Calculated properties

According to PBE0-D3(BJ)//ωB97X-D3(BJ), the reactant complex of the gas-phase ligand exchange IrCp(CO)2 + Al(CH3)3 → Ir(CH3)(CO)2 + Al(CH3)2Cp (singlet) (remark: not checked against measurements) has a relative enthalpy at 298 K (vs. separated reactants) of -62.8 kJ mol⁻¹. According to RPBE on rescaled rev-vdW-DF2 geometries, S in place of one Si atom in the top plane of the Ru/Si-terminated CsCl-type RuSi(110) surface (S relaxes off the site) (remark: the same calculation in rev-vdW-DF2 missed its lab check on pure metals) has a substitution energy ΔE$_{sub}$ (S reservoir: H$_{2}$S gas minus H$_{2}$, Si reservoir: solid Si) of 0.80 eV and a segregation energy ΔE$_{seg}$ referenced to a like site 4.2 Å beneath the surface (negative values favour this site) of -1.76 eV.